First-principles data

Mg2Pt2Ga [Immm] by PBEsol -> density of states N(E) averaged over approximately E_F ± 0.2 eV 0.310 states/eV per atom
SrVI4 [P2/m] by PBEsol+DMFT -> highest long-lived on-site d-electron moment in the paramagnetic (PM) phase 3.019 Bohr magnetons, maximum equal-time d-shell moment 3.098 Bohr magnetons
FeSi [Pm-3m], -0.5% uniaxial strain along [001] by MS2 -> average volume per atom 10 Å3/atom
Y4In2O [P2_1/m], (001) in-plane biaxial strain of -1% by MACE-MPA-0 (machine-learned potential) -> average volume per atom 26 Å3/atom
H6InGaN2F6 [Cm], -1% biaxial strain in the (001) plane by r2SCAN (remark: doubtful) -> harmonic mean of the directional hole effective masses 4.092 mₑ
Ga2SnGeO7 [Cm] by PBEsol -> effective mass of electrons 0.24 mₑ
Pt7Al [Fm-3m] by r2SCAN -> average volume per atom 15 Å3/atom
Fe3N2 [R-3c], parallel spin configuration by AM05 -> average volume per atom 8 Å3/atom